Simulation summary

formula, symmetry, functional, net magnetic moment μ [μB/atom]
C18H12N2NiO4, C2/m, r2SCAN+rVV10, 0.0
RbBeVSe3, Cmcm, r2SCAN, 0.0
Zr2TiZn, P4/mmm, r2SCAN, 0.0
La6PdGe2, P-62m, r2SCAN, 0.2
NiPtCu, P4/nmm, r2SCAN, 0.3
Mn2ScSe3, C2/m, r2SCAN, 0.0
V2FePt9, P4/mmm, r2SCAN, 0.0
CrMn2Pt, I4/mmm, r2SCAN, 1.1